Q: What does G0W0 with the Bethe-Salpeter equation (from r²SCAN) give for beta-BBO?
A: The theoretical optical gap by G0W0 and the Bethe-Salpeter equation is 7.00 eV, the energy of the lowest direct exciton by G0W0 and the Bethe-Salpeter equation is 7.09 eV and the theoretical binding energy of the exciton that the optical gap counts is 0.89 eV.
Experimentally, it has a band gap of 6.24 eV (β, single crystal, 298 K, indirect, optical absorption edge).

Q: What does G0W0 with the Bethe-Salpeter equation (from r²SCAN) give for potassium hexachlorohafnate (K₂HfCl₆) (P2₁/c, monoclinic)?
A: The theoretical optical gap by G0W0 and the Bethe-Salpeter equation is 5.27 eV, the energy of the lowest direct exciton by G0W0 and the Bethe-Salpeter equation is 5.28 eV and the theoretical binding energy of the exciton that the optical gap counts is 2.23 eV.

Q: What does G0W0 with the Bethe-Salpeter equation (from r²SCAN) give for Ba₃Ge₂O₄Te₃ (R3m, rhombohedral)?
A: The theoretical optical gap by G0W0 and the Bethe-Salpeter equation is 2.65 eV, the energy of the lowest direct exciton by G0W0 and the Bethe-Salpeter equation is 2.65 eV and the theoretical binding energy of the exciton that the optical gap counts is 0.44 eV.
When it is measured, the band gap is 2.08 eV (trigonal).

Task: estimate the G0W0 with the Bethe-Salpeter equation (from r²SCAN) result for Cs5NaSe3 (Amm2).
Answer: theoretical optical gap by G0W0 and the Bethe-Salpeter equation 3.37 eV, energy of the lowest direct exciton by G0W0 and the Bethe-Salpeter equation 3.37 eV and theoretical binding energy of the exciton that the optical gap counts 0.31 eV

Q: What does G0W0 with the Bethe-Salpeter equation (from r²SCAN) give for RbAlCl₄ (rubidium aluminum chloride) (Pnma, orthorhombic)?
A: The theoretical optical gap by G0W0 and the Bethe-Salpeter equation is 7.72 eV, the energy of the lowest direct exciton by G0W0 and the Bethe-Salpeter equation is 7.72 eV and the theoretical binding energy of the exciton that the optical gap counts is 1.13 eV.

Q: What does G0W0 with the Bethe-Salpeter equation (from r²SCAN) give for Sr₂PdO₃ (strontium palladium oxide) (Immm, orthorhombic) (remark: estimated for the indirect exciton, with the direct one at 2.05 eV)?
A: The theoretical optical gap by G0W0 and the Bethe-Salpeter equation is 1.66 eV.

Task: estimate the G0W0 with the Bethe-Salpeter equation (from r²SCAN) result for scheelite-type NH4ReO4 (I41/a).
Answer: theoretical optical gap by G0W0 and the Bethe-Salpeter equation 4.42 eV, energy of the lowest direct exciton by G0W0 and the Bethe-Salpeter equation 4.42 eV and theoretical binding energy of the exciton that the optical gap counts 2.84 eV

Task: estimate the G0W0 with the Wannier-Mott model (from r²SCAN) result for ordered Ga₂Se₀.₅S₂.₅ (Pmm2, orthorhombic) (remark: with the binding by the Wannier-Mott model).
Answer: theoretical optical gap by G0W0 and the Bethe-Salpeter equation 2.22 eV

Q: What does G0W0 with the Bethe-Salpeter equation (from r²SCAN) give for Cs₂Zn₃Nb₂S₉ (cesium zinc niobium sulfide) (P1, triclinic)?
A: The theoretical optical gap by G0W0 and the Bethe-Salpeter equation is 2.67 eV, the energy of the lowest direct exciton by G0W0 and the Bethe-Salpeter equation is 2.67 eV and the theoretical binding energy of the exciton that the optical gap counts is 0.82 eV.

Q: What does G0W0 with the Bethe-Salpeter equation (from r²SCAN) give for LiAl₂NbO₆ (lithium aluminum niobium oxide) (R3, rhombohedral)?
A: The theoretical optical gap by G0W0 and the Bethe-Salpeter equation is 4.93 eV, the energy of the lowest direct exciton by G0W0 and the Bethe-Salpeter equation is 4.99 eV and the theoretical binding energy of the exciton that the optical gap counts is 1.15 eV.

Q: What does G0W0 with the Bethe-Salpeter equation (from r²SCAN) give for BaBiO₂I (Cmcm, orthorhombic) (remark: estimated for the indirect exciton, with the direct one at 4.05 eV)?
A: The theoretical optical gap by G0W0 and the Bethe-Salpeter equation is 3.80 eV.

Task: estimate the G0W0 with the Bethe-Salpeter equation (from r²SCAN) result for Cs₂ScGaS₄ (cesium scandium gallium sulfide) (C2, monoclinic).
Answer: theoretical optical gap by G0W0 and the Bethe-Salpeter equation 4.01 eV, energy of the lowest direct exciton by G0W0 and the Bethe-Salpeter equation 4.01 eV and theoretical binding energy of the exciton that the optical gap counts 1.01 eV